Computed values

HSE06 run on wurtzite beryllia, substitutional Li on the Be site (Li_Be), net spin 1 μB at charge 0 and 0 μB at charge -1 finished: mass-weighted atomic displacement between the relaxed 0 and -1 charge states = 1.05 amu^½ Å, largest single-atom relaxation between charge states 0 and -1 = 0.23 angstrom
r2SCAN run on amorphous Ga-Zn-O with Ga:Zn = 2:1, Zn atom (bonded to 4 O; 3.68 Å from the defect) at interstitial H (charge +1; as a hydroxyl; nearest metals Zn at 2.3 Å, Ga at 2.4 Å, Zn at 2.5 Å, Ga at 2.7 Å and Ga at 3.2 Å) (remark: such values missed their lab check; a learned potential made the glass; includes a lasting rearrangement of the glass) finished: ⁶⁷Zn quadrupole coupling C_Q (eQV_zz/h) = 18.5 MHz, EFG asymmetry parameter η = 0.86